Within DFT-r2SCAN, NbZrV2Si4 [Pmm2] (under an applied pressure of 8 GPa) is found to have a maximum distance from Si to its first-shell neighbors of 2.930 angstrom and a relative change in volume ΔV/V_0 of -4.679 %. Within DFT-PBEsol, Si2CO6 [C222] (under an applied pressure of 2.5 GPa) is found to have a maximum distance from Si to its first-shell neighbors of 1.609 angstrom and a relative change in volume ΔV/V_0 of -1.531 %. SnSi2O6 [C2] (under an applied pressure of 1.5 GPa) was studied in DFT-r2SCAN, where its maximum distance from Si to its first-shell neighbors equals 1.631 angstrom and its relative change in volume ΔV/V_0 equals -4.172 %. Ni6GeSi5 [Pmm2] (-3.6% biaxial strain in the (001) plane) was studied in DFT-PBEsol, where its maximum distance from Si to its first-shell neighbors equals 2.679 angstrom and its lattice strain Δd/d_0 of the (001) planes equals 2.915 %. Within DFT-r2SCAN, Si8CGe7 [Amm2] (-2% axial strain in the [100] direction) is found to have a maximum distance from Si to its first-shell neighbors of 2.415 angstrom and an average transverse strain of 0.374 %. Ge5Si [Imm2] (-2% uniaxial strain along [100]) was studied in DFT-PBEsol, where its maximum distance from Si to its first-shell neighbors equals 2.405 angstrom and its average transverse strain equals 0.407 %. Within DFT-PBEsol, Ti7NiSi8 [Cm] (+1.6% biaxial strain in the (100) plane) is found to have a maximum distance from Si to its first-shell neighbors of 2.842 angstrom and a lattice strain Δd/d_0 of the (100) planes of -1.180 %. Ni2GeSi [Pmn21] (+3% biaxial strain in the (001) plane) was studied in DFT-PBEsol, where its maximum distance from Si to its first-shell neighbors equals 2.406 angstrom and its lattice strain Δd/d_0 of the (001) planes equals -3.447 %. Within DFT-PBE, orthorhombic PtSi [Pnma] (+1.2% biaxial strain in the (001) plane) is found to have a maximum distance from Si to its first-shell neighbors of 2.929 angstrom and a lattice strain Δd/d_0 of the (001) planes of -1.090 %. SnGe2SiO8 [Imm2] (-1.5% (100) biaxial strain) was studied in DFT-PBEsol, where its maximum distance from Si to its first-shell neighbors equals 1.852 angstrom and its lattice strain Δd/d_0 of the (100) planes equals 0.658 %. Ge3SiO8 [P2/m] (+1% biaxial strain in the (100) plane) was studied in DFT-r2SCAN, where its maximum distance from Si to its first-shell neighbors equals 1.826 angstrom and its lattice strain Δd/d_0 of the (100) planes equals -1.031 %. Within DFT-PBE, CoRu3Si4 [Pm] (under an applied pressure of 2 GPa) is found to have a maximum distance from Si to its first-shell neighbors of 2.945 angstrom and a relative change in volume ΔV/V_0 of -0.939 %. Within DFT (LDA), ZrTiGeSi3 [C2] (+2% (001) biaxial strain) is found to have a maximum distance from Si to its first-shell neighbors of 3.344 angstrom and a lattice strain Δd/d_0 of the (001) planes of -0.598 %. Ti4Si3Ge [P2/m] (+0.75% axial strain in the [100] direction) was studied in DFT-PBE, where its maximum distance from Si to its first-shell neighbors equals 3.068 angstrom and its average transverse strain equals -0.195 %. Within DFT-PBE, SnSiO4 [C2] (+2% uniaxial strain along [100]) is found to have a maximum distance from Si to its first-shell neighbors of 1.642 angstrom and an average transverse strain of -0.130 %. ZrSi2O6 [C222] was studied in DFT-PBEsol, where its maximum distance from Si to its first-shell neighbors equals 1.627 angstrom. Within DFT-r2SCAN, TiV2NbSi8 [Pmm2] is found to have a maximum distance from Si to its first-shell neighbors of 3.011 angstrom. Within DFT-r2SCAN, IrNi3Si4 [Pm] (+0.75% (010) biaxial strain) is found to have a maximum distance from Si to its first-shell neighbors of 2.683 angstrom and a lattice strain Δd/d_0 of the (010) planes of -1.160 %. orthorhombic tridymite (silicon(IV) oxide) [C222_1] (+1.5% (001) biaxial strain) was studied in DFT-PBEsol, where its maximum distance from Si to its first-shell neighbors equals 1.621 angstrom and its lattice strain Δd/d_0 of the (001) planes equals 0.132 %. Pt2GeSi [Pmn21] was studied in DFT-PBEsol, where its maximum distance from Si to its first-shell neighbors equals 2.604 angstrom. Within DFT-r2SCAN, Ti4GeSi7 [C2] (+1% uniaxial strain along [001]) is found to have a maximum distance from Si to its first-shell neighbors of 3.259 angstrom and an average transverse strain of -0.128 %. Within DFT-r2SCAN, Ni4SiGe3 [Pm] (-2.4% (100) biaxial strain) is found to have a maximum distance from Si to its first-shell neighbors of 2.394 angstrom and a lattice strain Δd/d_0 of the (100) planes of 2.659 %. Within DFT-r2SCAN, Si3GeC2 [Cc] (+2.4% (001) biaxial strain) is found to have a maximum distance from Si to its first-shell neighbors of 2.075 angstrom and a lattice strain Δd/d_0 of the (001) planes of -0.521 %. TiPdSi2 [Pmc2_1] (+1.5% (001) biaxial strain) was studied in DFT-PBEsol, where its maximum distance from Si to its first-shell neighbors equals 2.824 angstrom and its lattice strain Δd/d_0 of the (001) planes equals -2.043 %. Within DFT-PBE, PdPtGeSi [Pm] (-3% (100) biaxial strain) is found to have a maximum distance from Si to its first-shell neighbors of 2.978 angstrom and a lattice strain Δd/d_0 of the (100) planes of 3.434 %. ZrTi3Si8 [C222] (+1% axial strain in the [100] direction) was studied in DFT-PBEsol, where its maximum distance from Si to its first-shell neighbors equals 3.309 angstrom and its average transverse strain equals -0.071 %. Within DFT-PBE, Pt4SiGe3 [Pm] (-1.2% (001) biaxial strain) is found to have a maximum distance from Si to its first-shell neighbors of 2.565 angstrom and a lattice strain Δd/d_0 of the (001) planes of 2.028 %. MgZnSiO4 [I2_12_12_1] was studied in DFT-PBEsol, where its maximum distance from Si to its first-shell neighbors equals 1.651 angstrom. Y2HfSiO7 [Cm] (+0.5% axial strain in the [001] direction) was studied in DFT (LDA), where its maximum distance from Si to its first-shell neighbors equals 1.669 angstrom and its average transverse strain equals -0.160 %. GeSiO4 [P21/c] (+1% uniaxial strain along [001]) was studied in DFT-PBE, where its maximum distance from Si to its first-shell neighbors equals 1.875 angstrom and its average transverse strain equals -0.253 %. Si3Ge5 [Cm] (+1% (001) biaxial strain) was studied in DFT-r2SCAN, where its maximum distance from Si to its first-shell neighbors equals 2.437 angstrom and its lattice strain Δd/d_0 of the (001) planes equals -0.558 %. Within DFT-r2SCAN, Pt7PdGeSi7 [Pm] (-0.75% uniaxial strain along [001]) is found to have a maximum distance from Si to its first-shell neighbors of 2.913 angstrom and an average transverse strain of 0.262 %.